First-principles data

B3LYP-D4/C-PCM with no outer waters run on aqueous [CrOF₄(OH)]⁻ ion, geometry: octahedral, multiplicity: 1 finished: min. bond length (Cr-F) = 1.814 angstrom, max. Cr-F bond distance = 1.961 angstrom, chromium–oxo bond distance = 1.548 angstrom, Cr–O distance to the hydroxido ligand = 1.766 angstrom